DFT results

1. YAlN2 (yttrium aluminum nitride) (space group P3m1, trigonal), -1% biaxial strain in the (10-10) plane: HSE06 calculated minimum vertical band gap 3.587 eV